Computed values

## rock salt magnesium oxide, gallium at the magnesium position (Ga_Mg), charge +1
HSE06 results
Ga self-force constant (same in all directions): 16.7 eV/Å²

## gaseous Me2SO, name: dimethyl sulfoxide
ωB97M-V//ωB97X-D3(BJ) results
IE_v: 8.98 eV
adiabatic ionisation energy: 8.72 eV

## NaTaO3 perovskite, (001) film at +1% biaxial strain, space group P21/m
PBEsol results
remark: not checked against measurements
strain energy relative to the unstrained cell: 10.4 meV per formula unit
mean in-plane stress (positive for tension): 2.9 GPa

## amorphous InGaZnO4 (cooled at 3 K/ps), O atom (bonded to 1 In, 1 Ga and 1 Zn at 1.82 to 2.01 Å), defect-free, quenched sample 8
r2SCAN with semicore states results
remark: such values missed their lab check; a learned potential made the glass
¹⁷O C_Q: 5.74 MHz